Relaxed structures from a DFT study of these cases:
- interstitial F in NiSi2 (Fm-3m)
- a neutral Ni vacancy in NiSi2 (Fm-3m)
- F trapped at a vacancy of Ni in NiSi2 (Fm-3m)
- a neutral Si vacancy in NiSi2 (Fm-3m)
- F trapped at a vacancy of Si in NiSi2 (Fm-3m)
- F migration by the interstitial mechanism in NiSi2 (Fm-3m)

They can include metastable forms, forms that only their symmetry keeps from distorting, and reference structures, such as a clean host or a free molecule. Many lattices were held, and may come from another functional. Learned potentials proposed many of the starting structures, and made any amorphous part.

A supercell (1 F, 64 Ni and 127 Si atoms), relaxed in r2SCAN:
192
Lattice="0 10.7692 10.7692 10.7692 0 10.7692 10.7692 10.7692 0" pbc="T T T"
Si 4.048 4.019 1.303
Si 6.739 6.734 1.34
Si 9.436 9.45 1.339
F 1.344 2.402 1.351
Ni 5.405 2.709 2.698
Ni 2.68 5.346 2.681
Ni 8.082 5.393 2.69
Ni 5.368 8.048 2.69
Ni 10.77 8.096 2.69
Ni 8.035 10.727 2.704
Si 4.03 1.366 4.031
Si 1.303 4.019 4.048
Si 4.035 4.025 4.036
Si 6.736 4.043 4.036
Si 4.025 6.699 4.026
Si 6.73 6.724 4.039
Si 9.43 6.74 4.031
Si 6.712 9.393 4.039
Si 9.423 9.419 4.038
Si 12.121 9.452 4.023
Si 12.087 12.104 4.042
Si 9.377 12.045 4.085
Ni 5.391 0.013 5.392
Ni 2.697 2.709 5.406
Ni 8.076 2.699 5.385
Ni 5.385 5.38 5.386
Ni 10.771 5.393 5.38
Ni 2.689 8.048 5.368
Ni 8.077 8.067 5.387
Ni 13.46 8.083 5.383
Ni 5.383 10.747 5.384
Ni 10.757 10.729 5.427
Ni 8.051 13.444 5.409
Ni 10.756 16.168 5.412
Si 6.729 1.356 6.73
Si 4.035 4.043 6.737
Si 6.731 4.038 6.732
Si 9.424 4.042 6.726
Si 1.339 6.734 6.739
Si 4.038 6.724 6.731
Si 6.731 6.722 6.732
Si 9.424 6.724 6.734
Si 12.12 6.735 6.722
Si 4.037 9.393 6.713
Si 6.731 9.41 6.733
Si 12.112 9.404 6.745
Si 14.808 9.432 6.721
Si 6.731 12.088 6.732
Si 9.416 12.1 6.74
Si 12.111 12.114 6.705
Si 14.808 12.124 6.728
Si 9.411 14.803 6.737
Si 12.111 14.811 6.738
Si 9.424 9.394 6.75
Ni 2.703 10.728 8.036
Ni 8.067 0.013 8.068
Ni 5.384 2.699 8.077
Ni 10.763 2.707 8.057
Ni 2.689 5.393 8.083
Ni 8.078 5.379 8.079
Ni 10.771 8.049 8.095
Ni 5.385 8.068 8.078
Ni 16.155 8.087 8.074
Ni 8.079 10.748 8.081
Ni 13.459 10.774 8.067
Ni 5.408 13.445 8.052
Ni 10.763 13.456 8.072
Si 9.43 1.364 9.431
Si 6.725 4.042 9.425
Si 9.426 4.025 9.427
Si 12.156 4.02 9.415
Si 4.03 6.74 9.431
Si 6.733 6.724 9.424
Si 9.436 6.7 9.436
Si 12.122 6.703 9.427
Si 14.816 6.732 9.414
Si 4.037 9.419 9.424
Si 6.749 9.395 9.425
Si 9.427 9.406 9.428
Si 12.118 9.418 9.419
Si 14.808 9.429 9.421
Si 17.508 9.431 9.42
Si 1.338 9.45 9.438
Si 4.083 12.046 9.379
Si 6.739 12.1 9.417
Si 9.422 12.104 9.423
Si 12.113 12.114 9.419
Si 14.81 12.116 9.419
Si 17.503 12.125 9.422
Si 6.737 14.803 9.412
Si 9.423 14.812 9.423
Si 12.111 14.812 9.422
Si 14.807 14.814 9.424
Si 9.422 17.513 9.422
Si 12.116 17.52 9.428
Ni 8.056 2.707 10.764
Ni 10.781 5.347 10.782
Ni 5.38 5.393 10.772
Ni 8.095 8.049 10.772
Ni 2.689 8.096 10.771
Ni 13.468 8.068 10.762
Ni 18.845 8.082 10.767
Ni 5.426 10.729 10.759
Ni 10.77 10.763 10.77
Ni 16.164 10.774 10.77
Ni 8.072 13.457 10.764
Ni 13.461 13.464 10.767
Ni 5.411 16.168 10.757
Ni 10.768 16.169 10.769
Si 12.116 4.093 12.114
Si 6.721 6.736 12.121
Si 9.425 6.704 12.123
Si 12.116 6.741 12.116
Si 14.805 6.703 12.108
Si 6.744 9.404 12.113
Si 9.418 9.418 12.119
Si 12.115 9.413 12.116
Si 14.812 9.417 12.111
Si 17.487 9.404 12.116
Si 4.021 9.453 12.122
Si 4.039 12.104 12.087
Si 6.704 12.114 12.112
Si 9.418 12.114 12.114
Si 12.115 12.115 12.116
Si 14.809 12.112 12.115
Si 17.526 12.113 12.119
Si 20.19 12.104 12.144
Si 6.737 14.811 12.112
Si 9.422 14.812 12.112
Si 12.113 14.82 12.114
Si 14.807 14.811 12.117
Si 17.494 14.81 12.118
Si 9.427 17.52 12.117
Si 12.114 17.548 12.114
Si 14.802 17.519 12.113
Si 12.115 20.321 12.117
Si 9.415 4.019 12.157
Ni 5.382 8.083 13.461
Ni 10.761 8.068 13.469
Ni 8.066 10.774 13.459
Ni 13.461 10.76 13.462
Ni 10.766 13.463 13.462
Ni 16.156 13.456 13.464
Ni 13.458 16.168 13.459
Ni 18.819 16.167 13.471
Ni 13.512 21.53 13.514
Ni 21.338 13.484 13.661
Si 9.413 6.732 14.817
Si 12.107 6.703 14.805
Si 6.72 9.432 14.809
Si 9.42 9.429 14.809
Si 12.11 9.417 14.813
Si 14.804 9.405 14.805
Si 6.727 12.124 14.809
Si 9.419 12.116 14.811
Si 12.114 12.112 14.81
Si 14.808 12.104 14.809
Si 17.49 12.099 14.813
Si 9.423 14.813 14.808
Si 12.116 14.811 14.807
Si 14.804 14.811 14.805
Si 17.492 14.803 14.818
Si 12.112 17.519 14.803
Si 14.805 17.514 14.806
Si 17.489 17.513 14.811
Si 14.816 20.2 14.817
Si 20.118 14.856 14.88
Ni 8.072 8.087 16.156
Ni 10.769 10.774 16.165
Ni 13.463 13.456 16.157
Ni 16.153 16.161 16.154
Si 9.419 9.431 17.509
Si 12.116 9.405 17.487
Si 9.421 12.125 17.504
Si 12.118 12.113 17.527
Si 14.812 12.099 17.491
Si 12.116 14.81 17.494
Si 14.817 14.803 17.493
Si 17.498 14.81 17.499
Si 14.81 17.513 17.49
Si 17.499 17.509 17.5
Si 20.186 17.514 17.509
Si 17.498 20.202 17.499
Ni 10.766 8.083 18.846
Ni 13.47 16.167 18.82
Ni 18.843 16.16 18.844
Si 14.88 14.857 20.119
Si 12.143 12.105 20.193
Si 17.508 17.514 20.187
Si 20.182 20.201 20.183
Ni 13.659 13.489 21.341
Ni 21.486 21.528 21.487

A supercell (1 F, 64 Ni and 127 Si atoms), relaxed in r2SCAN:
192
Lattice="0 10.7692 10.7692 10.7692 0 10.7692 10.7692 10.7692 0" pbc="T T T"
F 1.269 0.238 1.251
Si 4.027 4.015 1.344
Si 6.73 6.734 1.346
Si 9.417 9.447 1.3
Ni 5.427 2.736 2.709
Ni 2.702 5.38 2.694
Ni 8.105 5.424 2.695
Ni 5.393 8.083 2.693
Ni 10.795 8.14 2.673
Ni 8.069 10.768 2.7
Si 1.352 4.015 4.019
Si 4.049 4.054 4.041
Si 6.756 4.078 4.041
Si 4.042 6.736 4.034
Si 6.745 6.752 4.043
Si 9.446 6.782 4.025
Si 6.735 9.434 4.038
Si 9.441 9.454 4.04
Si 9.449 12.109 4.033
Si 12.162 12.128 4.011
Si 4.116 1.41 4.109
Si 12.172 9.461 4.077
Ni 5.456 0.026 5.447
Ni 2.717 2.737 5.419
Ni 8.09 2.727 5.388
Ni 0.015 5.382 5.385
Ni 5.396 5.409 5.389
Ni 10.782 5.436 5.368
Ni 2.7 8.083 5.386
Ni 8.088 8.102 5.385
Ni 13.485 8.073 5.42
Ni 5.396 10.778 5.388
Ni 10.781 10.771 5.409
Ni 8.083 13.457 5.395
Si 4.048 4.078 6.749
Si 6.742 4.067 6.735
Si 9.43 4.093 6.71
Si 1.354 6.734 6.722
Si 12.132 6.741 6.747
Si 4.05 6.752 6.738
Si 6.74 6.76 6.733
Si 9.435 6.759 6.732
Si 4.046 9.434 6.728
Si 6.743 9.439 6.736
Si 9.438 9.434 6.738
Si 12.134 9.435 6.748
Si 6.743 12.118 6.735
Si 9.437 12.12 6.732
Si 12.137 12.13 6.706
Si 14.831 12.142 6.746
Si 9.436 14.807 6.725
Si 12.132 14.832 6.745
Si 6.762 1.386 6.754
Si 14.839 9.438 6.75
Ni 10.764 2.764 8.028
Ni 8.091 0.029 8.083
Ni 5.395 2.727 8.082
Ni 2.702 5.425 8.098
Ni 8.086 5.417 8.078
Ni 13.477 5.392 8.084
Ni 5.393 8.102 8.082
Ni 10.785 8.086 8.087
Ni 2.708 10.769 8.062
Ni 8.09 10.777 8.082
Ni 13.482 10.786 8.079
Ni 5.403 13.457 8.075
Ni 10.786 13.467 8.072
Ni 8.086 16.148 8.077
Si 9.396 1.452 9.387
Si 12.13 4.032 9.438
Si 6.718 4.092 9.423
Si 9.432 4.068 9.424
Si 9.442 6.742 9.434
Si 12.128 6.729 9.431
Si 14.822 6.729 9.432
Si 4.033 6.782 9.439
Si 6.74 6.759 9.428
Si 1.308 9.446 9.409
Si 6.746 9.434 9.431
Si 9.437 9.434 9.429
Si 12.132 9.433 9.429
Si 14.825 9.432 9.431
Si 17.51 9.438 9.421
Si 4.048 9.455 9.434
Si 4.042 12.109 9.442
Si 6.74 12.12 9.43
Si 9.434 12.125 9.426
Si 12.131 12.129 9.424
Si 14.825 12.137 9.427
Si 17.506 12.146 9.425
Si 6.733 14.807 9.428
Si 9.435 14.812 9.427
Si 12.125 14.826 9.423
Si 14.817 14.839 9.431
Si 9.425 17.504 9.417
Si 12.12 17.54 9.43
Ni 10.592 0.032 10.583
Ni 8.037 2.762 10.757
Ni 5.376 5.435 10.775
Ni 10.784 5.386 10.775
Ni 2.681 8.139 10.788
Ni 8.096 8.086 10.777
Ni 13.475 8.077 10.774
Ni 5.417 10.771 10.775
Ni 10.783 10.78 10.774
Ni 16.176 10.786 10.772
Ni 8.081 13.468 10.778
Ni 13.476 13.481 10.773
Ni 5.394 16.151 10.776
Ni 10.776 16.175 10.768
Si 12.123 3.928 12.115
Si 9.447 4.032 12.122
Si 6.755 6.74 12.124
Si 9.44 6.729 12.12
Si 12.129 6.701 12.12
Si 14.816 6.723 12.121
Si 6.757 9.435 12.126
Si 9.437 9.433 12.124
Si 12.129 9.423 12.121
Si 14.822 9.433 12.117
Si 17.512 9.429 12.118
Si 6.714 12.13 12.129
Si 9.432 12.129 12.123
Si 12.127 12.128 12.119
Si 14.824 12.127 12.119
Si 17.536 12.135 12.115
Si 20.177 12.158 12.089
Si 6.753 14.832 12.124
Si 9.43 14.826 12.117
Si 12.127 14.826 12.119
Si 14.824 14.828 12.121
Si 17.494 14.848 12.119
Si 9.437 17.54 12.112
Si 12.126 17.5 12.118
Si 14.816 17.541 12.127
Si 4.086 9.46 12.166
Si 4.019 12.129 12.155
Si 12.292 20.131 12.284
Ni 8.093 5.391 13.469
Ni 5.429 8.072 13.477
Ni 10.783 8.077 13.468
Ni 8.088 10.786 13.474
Ni 13.474 10.779 13.467
Ni 10.781 13.481 13.468
Ni 16.176 13.47 13.463
Ni 21.495 13.481 13.502
Ni 13.48 16.173 13.472
Ni 13.703 21.492 13.695
Si 9.44 6.728 14.814
Si 12.129 6.723 14.808
Si 6.759 9.438 14.831
Si 9.44 9.432 14.817
Si 12.125 9.433 14.815
Si 14.82 9.429 14.813
Si 6.754 12.142 14.823
Si 9.435 12.138 14.817
Si 12.127 12.128 14.816
Si 14.822 12.128 14.814
Si 17.514 12.119 14.812
Si 9.439 14.839 14.81
Si 12.129 14.828 14.816
Si 14.821 14.814 14.812
Si 17.524 14.811 14.814
Si 20.196 14.808 14.818
Si 12.135 17.542 14.807
Si 14.831 17.509 14.823
Si 17.526 17.495 14.82
Si 14.931 20.148 14.923
Ni 8.092 8.079 16.163
Ni 10.78 10.787 16.169
Ni 13.471 13.471 16.168
Ni 16.171 16.152 16.162
Si 9.429 9.438 17.503
Si 12.126 9.43 17.506
Si 9.432 12.146 17.498
Si 12.123 12.136 17.528
Si 14.819 12.119 17.507
Si 12.127 14.849 17.485
Si 14.822 14.811 17.516
Si 17.513 14.804 17.504
Si 14.828 17.496 17.517
Si 17.515 17.501 17.506
Si 20.201 17.49 17.494
Si 17.536 20.199 17.528
Ni 10.766 8.065 18.819
Ni 16.171 18.848 18.852
Si 12.097 12.159 20.168
Si 14.826 14.808 20.188
Si 17.502 17.49 20.193
Si 20.159 20.155 20.151
Ni 13.51 13.482 21.487
Ni 18.826 18.834 21.527
